Formula; System; Theory; Average QTAIM atomic charge of Ge [e]; Average QTAIM atomic charge of Hf [e]; Average QTAIM atomic charge of Zr [e]; Average QTAIM atomic charge of O [e]
Ge:Hf0.5Zr0.5O2 in the antipolar Pbca phase, 6.25 cation% Ge; film constrained in plane to the (111) net of the polar phase, biaxially strained by +2%, own lowest-energy orientation, alloy modeled by one Hf15Zr15Ge2O64 SQS; r2SCAN+rVV10; 2.47; 2.73; 2.69; -1.35